Computed values

Within GGA-PBE, Ca2F3Cl [R3m] (remark: doubtful) is found to have a hole mass (harmonic mean over directions) of 2.025 m_e.

zinc-blende GaP (+2.4% (001) biaxial strain) was studied in GGA-PBE, where its hole mass (harmonic mean over directions) equals 0.177 m_e, its energy relative to the unstrained cell equals 9.158 meV/atom and its mean in-plane stress, positive in tension equals 2.953 GPa. As measured, unstrained GaP (F-43m) has a hole mass of 0.67 m_e (300 K).

Ba1 Mn2 O6 Sr1 [#187] (ferromagnetic (0001) sheets with alternating magnetization) was studied in MS2 (remark: doubtful: it includes the strain energy of another functional's geometry), where its energy relative to the ferromagnetic start equals -193.4 meV per Mn atom.

Within GGA-PBE, Au1 In1 S1 Te1 [#160] (P = 3 GPa) is found to have a lattice constant a of 4.268 Å, a lattice constant c of 20.93 Å, a density of 7.114 g/cm³, a mean distance to the nearest neighbour of 2.544 Å, a shortest distance from Te to its first shell of neighbours of 2.829 Å and a longest distance from Te to its first shell of neighbours of 2.829 Å.

Within PET-OMAD-S+D3(BJ) (machine-learned potential), B2NP [Cmm2] (at 3 GPa) (remark: without LO-TO splitting) is found to have a top optical phonon of 1238 cm-1.

Nb1 S2 [#164] was studied in PBE+D3(BJ), where its elastic constant C13 equals 12.59 GPa, its elastic constant C33 equals 67.79 GPa and its elastic constant C44 equals 24.49 GPa.

Ag1 Ga1 S1 Se1 [#160] was studied in optB88-vdW, where its density of states within about 0.2 eV of the Fermi level equals 0.910 states/eV per atom and its mean Fermi velocity equals 3.193 10⁵ m/s.

Within PBE+D3(BJ), HfTiF8 [P2] is found to have a mean distance from the F site to its first shell of neighbours of 1.988 Å.

Within GFN1-xTB (tight binding), ordered AgI<sub>0.5</sub>Br<sub>0.5</sub> [#129] (remark: without LO-TO splitting) is found to have a top optical phonon of 134 cm-1.

CrFeCo2N4 [Cm] (-1.5% biaxial strain in the (001) plane) was studied in r²SCAN, where its lattice constant a equals 9.778 Å, its lattice constant b equals 2.957 Å, its lattice constant c equals 5.297 Å, its density equals 6.188 g/cm³, its mean distance to the nearest neighbour equals 1.796 Å and its shortest distance from N to its first shell of neighbours equals 1.754 Å.

Hf1 Ni2 Sn2 Zr1 [#160] was studied in DFT-LDA, where its volume equals 17.9 Å³/atom.

Within GGA-PBEsol, Al5 In1 N6 [#8] (-1% [100] uniaxial strain) is found to have a mean electron mass of 0.29 m_e.

A freestanding sheet of As2 Te3 (strained +0.8% along both in-plane axes) was studied in r²SCAN+D3(BJ), where its calculated smallest direct gap equals 0.957 eV.

Within PBEsol0, InAl2P2As [P3m1] is found to have a calculated band gap of 2.01 eV.

Within PBE+D3, Ge2 N2 O1 [#36] (-1.2% [001] uniaxial strain) is found to have a hole mass (harmonic mean over directions) of 1.781 m_e.

Within SevenNet-l3i5 (machine-learned potential), As1 P1 Si1 Zn1 [#160] (-2% (0001) biaxial strain) is found to have a volume of 20.4 Å³/atom.

Ga1 Se1 Te1 Tl1 [#127] was studied in r²SCAN (remark: doubtful: it includes the strain energy of another functional's geometry), where its energy relative to the Ima2 order equals -5.877 meV/atom.

Within HSEsol, In1 N3 Sc2 [#164] is found to have a calculated smallest direct gap of 3.293 eV.

cubic perovskite PbMoO<sub>3</sub> [#221] (using the BaMoO<sub>3</sub> cell parameters) was studied in r²SCAN, where its density of states within about 0.2 eV of the Fermi level equals 0.425 states/eV per atom, its shear modulus (Hill average) equals 47.50 GPa, its Young's modulus (Hill average) equals 130.5 GPa, its elastic constant C11 equals 268.3 GPa, its elastic constant C12 equals 124.2 GPa and its elastic constant C44 equals 35.73 GPa.

wurtzite AlP [#186] was studied in GGA-PBEsol (remark: without LO-TO splitting), where its top optical phonon equals 433 cm-1.

Within GFN1-xTB (tight binding), Al1 As1 Ga1 P1 [#25] (-0.5% (001) biaxial strain) is found to have a volume of 22.1 Å³/atom.

Within GGA-PBE, ordered In<sub>0.25</sub>Ga<sub>0.75</sub>Sb [#160] is found to have a volume of 31.6 Å³/atom.

Within rev-vdW-DF2, Ag1 Ga1 Se1 Te1 [#8] is found to have a volume of 23.1 Å³/atom.

monoclinic Ga<sub>2</sub>Se<sub>3</sub> was studied in DFT-LDA, where its hole mass (harmonic mean over directions) equals 0.275 m_e.

Within PET-OMat-S (machine-learned potential), spinel Co<sub>2</sub>TiO<sub>4</sub> [#227] is found to have a shear modulus (Hill average) of 58.76 GPa, a Young's modulus (Hill average) of 157.4 GPa, an elastic constant C11 of 225.2 GPa, an elastic constant C12 of 132.6 GPa, an elastic constant C44 of 68.90 GPa and a Poisson's ratio (Hill average) of 0.340.

Bi1 Hf2 Li1 O6 [#12] (-0.8% (001) biaxial strain) was studied in GGA-PBE, where its calculated smallest direct gap equals 3.197 eV.

Within r²SCAN, Ga3 N8 V3 [#174] is found to have a volume of 12.9 Å³/atom.

Within BLYP, K1 Li1 Nb2 O6 [#146] is found to have an energy of formation of -2.79 eV/atom.

C7 Ge1 Si6 [#119] was studied in PET-OMat-S (machine-learned potential), where its energy of formation equals -0.17 eV/atom.

Cl6 Cs2 Sb1 [#141] (-4.5% (100) biaxial strain) was studied in MACE-MPA-0 (machine-learned potential), where its volume equals 34.3 Å³/atom.

Al1 Cd2 Nb1 S6 [#146] (+1.5% (11-20) biaxial strain) was studied in GGA-PBE, where its mean electron mass equals 0.34 m_e.

Within GGA-PBE, Sn2CGe [R3m] (-1% biaxial strain in the (10-10) plane) is found to have a calculated band gap of 0.00 eV.